Computed values

Zn$_2$SnO$_4$ (P$_{4122}$) with Sb at 6.25% of the Sn positions and a dopant density of 7.7×10^20 cm^-3 (periodic array of neutral dopants, at the undoped r2SCAN lattice, site symmetry 2) was studied in DFT (r2SCAN) (remark: not checked against measurements), where its interatomic distance from Sb averaged over its first nearest neighbors (1NN) equals 2.012 angstrom, its minimum nearest-neighbor bond length d$_{min}$ of Sb equals 1.977 angstrom, its largest distance from Sb to a nearest neighbor equals 2.042 angstrom, its shift of Sb away from its nominal lattice site equals 0.02 angstrom and its mean undoped-host bond length at the substitution site equals 2.076 angstrom.
a bilayer of ZrSSe (Se-Zr-S from the bottom) on ZrSSe (S-Zr-Se from the bottom) in AbC AcB stacking (atomic planes listed from the bottom, A/B/C for anions and a/b/c for cations) was studied in optB86b-vdW (remark: not checked against measurements), where its valence band edge E$_v$ relative to the vacuum above the top surface equals -5.853 eV and its CB edge position vs. top vacuum level equals -5.304 eV.
The etch step (*O)2SiF2 + ClF3(g) → (*O)SiF3 + *OClF2 (ClF3 breaking the Si-O back bond) on amorphous SiO2 with 4.1 F per nm² (at the Si that starts bonded to F at 1.56, F at 1.58, O at 1.60 and O at 1.61 Å, whose 1.61 Å bond breaks, 1.45 nm² cell) was studied in transition-state theory on r²SCAN+rVV10 (remark: this method missed its lab check on barriers; a lower path may exist; one patch of a glass that a learned potential made; one site of one small amorphous model; the surface is metastable, as it has a lower form), where its log10 of the reaction rate per free site in s⁻¹ from the gas phase at 1 Torr and 25 °C equals -6.6, its log10 of the reaction rate per free site in s⁻¹ from the gas phase at 1 Torr and 250 °C equals -3.5, its log10 of the reaction rate per free site in s⁻¹ from the gas phase at 1 Torr and 600 °C equals -1.7, its log₁₀ of the surface reaction rate constant k (s⁻¹) from the adsorbed state at 25 °C equals -3.5, its log₁₀ of the surface reaction rate constant k (s⁻¹) from the adsorbed state at 250 °C equals 3.0 and its log₁₀ of the surface reaction rate constant k (s⁻¹) from the adsorbed state at 600 °C equals 6.5.
An O atom (of a hydroxyl; neighbours Zn at 1.99 Å (which has 5 O), Zn at 2.03 Å (4 O), Zn at 2.15 Å (5 O); H at 0.967 Å; 0.97 Å from the defect) at interstitial H (charge +1; as a hydroxyl; nearest metals Zn at 2.2 Å, Zn at 2.3 Å, Zn at 2.5 Å, Zn at 2.8 Å and Zn at 2.9 Å) in amorphous In-Zn-O with In:Zn = 1:5 was studied in DFT (r2SCAN) (remark: not checked against measurements; a learned potential made the glass; without the cell's charged background, about 0.2 eV higher per unit of positive charge; with the core hole its sign may differ), where its O 1s binding energy shift without final-state effects, relative to the O average in the defect-free film equals 0.79 eV and its initial-state ΔBE(O 1s) vs. the same atom without the defect equals 1.01 eV.
Within r²SCAN ΔSCF, an O atom (of a hydroxyl; neighbours In at 2.14 Å (which has 5 O), In at 2.20 Å (6 O); H at 0.977 Å; 0.98 Å from the defect) at interstitial H (charge +1; as a hydroxyl; nearest metals In at 2.6 Å, Ga at 2.7 Å, In at 2.7 Å, In at 3.3 Å and In at 3.4 Å) in a-InGaZnO (In:Ga:Zn = 10:1:1) (remark: a learned potential made the glass; includes a lasting rearrangement of the glass; without the cell's charged background, about 0.2 eV higher per unit of positive charge) is found to have an O 1s binding energy relative to the average for oxygen in the defect-free film of 1.53 eV.
The band of the Si-H stretch of SiH bonded to four Mo (one mode per cell) at the reacting site after the step SiH2* → SiH* + H* (earlier: SiH4 dissociates at its bond to H, then the fragment gives H to the face) on bare molybdenum (110) substrate (1.1 nm² surface cell) was studied in DFT (PBEsol) (remark: such values missed their lab check in r2SCAN+rVV10; the product may have lower forms), where its harmonic vibrational frequency equals 2094 cm^-1.
Within r²SCAN+rVV10, polar orthorhombic (Pca21) Hf0.5Zr0.5O2 with Sr on 6.25% of the cation sites and Ta on 12.5% of the cation sites (stress-free, one quasi-random Hf13Zr13Ta4Sr2O64 cell) is found to have an effective coordination number of Sr of 6.9, a mean bond length at Sr sites of 2.394 angstrom, an effective coordination number of O of 3.2 and a mean bond length at O sites of 2.125 angstrom.
A Si atom (in Cl5H5HfN3Si2; bonded to 3 Cl and Si) of the adsorbed product of the step Hf-N-H* + Si2Cl6 → Hf-N-Si(SiCl3)Cl2* + HCl (earlier: HfCl4 binds at N-H and loses Cl as HCl, then NH3 replaces the grafted group's Cl with NH2, releasing HCl (three times); SiCl3 = trichlorosilyl) on (0001) surface of β-Si$_3$N$_4$ with NH$_2$ and NH coverages of 6.0 and 6.0 nm⁻² (adsorbed at an areal density of 0.67/nm²) was studied in HSE06 ΔSCF on r²SCAN+rVV10 geometries (remark: not checked against measurements; the product may have lower forms), where its Si 2p3/2 BE shift (reference: Si attached to Si and 3 Cl in Si$_2$Cl$_6$ vapor) equals -3.24 eV.
the reaction Al(N(CH3)2)(CH3)* → Al(N(CH3)2)* + CH3* on Al-terminated D023-ZrAl3(110) was studied in RPBE//rev-vdW-DF2 (remark: this method puts whole depositions too far uphill), where its ΔE$_{rxn}$ (species adsorbed separately) equals 0.57 eV.
Within DFT (LDA), HfO$_2$:Ce (Pca2₁, Ce on 12.5% of cation sites) ((001) film, -2% biaxial strain, Hf$_{28}$Ce$_4$O$_{64}$ SQS cell, single domain, axis 1 = long axis, axis 3 ∥ P (fluorite reference)) (remark: not checked against measurements) is found to have a stiffness coefficient C44 of 92 GPa, a stiffness coefficient C55 of 97 GPa and a stiffness coefficient C66 of 140 GPa.
Silver interstitial at the 90° Shockley partial in germanium [Fd$\bar{3}$m] (Burgers vector 1/6⟨112⟩, line along ⟨110⟩, glide plane (111), core structure: glide set, with the double-period reconstruction, one defect per 16.1 Å of line) was studied in DFT (r2SCAN) (remark: this method missed its lab check in Si), where its binding energy to the dislocation in charge state +1 (positive = attractive) equals 0.96 eV.
Within r²SCAN+rVV10, the ligand transfer F* + Zn(CH3)2 → CH3* + ZnF(CH3), which hands CH3 to a top Zr atom (originally bonded to 6 F) on β-ZrF4(100) (1.54 nm² cell) (remark: the saddle covers only part of the step; the saddle may be that of another motion) is found to have a Bader atomic charge of the reacting zirconium atom in the transition-state structure of 2.83 e, a Bader atomic charge of the reacting fluorine atom in the transition-state structure of -0.72 e, a Bader atomic charge of the reacting zinc atom in the transition-state structure of 0.96 e and a Bader atomic charge of the reacting carbon atom in the transition-state structure of -0.55 e.